DFT results

compound, space group, expt., theory, result
monoclinic Al₇As₁₅Ga₈PbS, Cm, -, HSE06, D_calc 4.67 g/cc; energy above the lowest-energy combination of other phases 59 meV per atom
monoclinic AlGaTe₂, Cm, -, optB86b-vdW, D_calc 4.72 g/cc; energy above the lowest-energy combination of other phases -2 meV per atom
cubic LaN₈Y₇, Fm3̄m, -, r2SCAN, D_calc 5.97 g/cc; energy above the lowest-energy combination of other phases 34 meV per atom; cohesive energy (E_coh) 6.31 eV atom⁻¹
SiSeS, P21/c, "SiSeS (phase not stated): density = 2.63 g/cm³ (orthorhombic, shock-synthesised)", r²SCAN+rVV10, D_calc 3.08 g/cc; energy above the lowest-energy combination of other phases 6 meV per atom; cohesive energy (E_coh) 4.14 eV atom⁻¹
trigonal Al₂O₃, P3̄1m, "Al2O3 (phase not stated): density = 3.986 g/cm³ (X-ray); Al2O3 (rhombohedral, R-3c): cohesive energy = 6.38 eV per atom (atomization enthalpy at 298 K, thermochemical cycle)", r2SCAN, D_calc 3.21 g/cc; energy above the lowest-energy combination of other phases 207 meV per atom; cohesive energy (E_coh) 6.24 eV atom⁻¹
Heusler HoPbPd₂, -, -, r2SCAN, D_calc 12.32 g/cc; energy above the lowest-energy combination of other phases 17 meV per atom; DOS at EF 0.45 per eV per atom
Mg3Ni4O8, R-3m, -, r²SCAN+U, D_calc 5.03 g/cc; energy above the lowest-energy combination of other phases 10 meV per atom
ZrMo3N3, P4mm, -, r2SCAN, D_calc 8.60 g/cc; cohesive energy (E_coh) 6.03 eV atom⁻¹; DOS at EF 0.614 per eV per atom
cubic C₃HfNb₃, Pm3̄m, -, r2SCAN, D_calc 9.02 g/cc; energy above the lowest-energy combination of other phases 178 meV per atom; cohesive energy (E_coh) 7.53 eV atom⁻¹; DOS at EF 0.81 per eV per atom
monoclinic O₈TlV₃, P2₁/m, -, r²SCAN+rVV10, D_calc 5.13 g/cc; energy above the lowest-energy combination of other phases -10 meV per atom; cohesive energy (E_coh) 5.70 eV atom⁻¹
rhombohedral Al₃GaO₆, R3, -, r2SCAN, D_calc 4.67 g/cc; energy above the lowest-energy combination of other phases 10 meV per atom; cohesive energy (E_coh) 6.05 eV atom⁻¹
tetragonal Ba₃HfO₅, P4/ncc, -, r2SCAN, D_calc 6.32 g/cc; energy above the lowest-energy combination of other phases 123 meV per atom; cohesive energy (E_coh) 6.12 eV atom⁻¹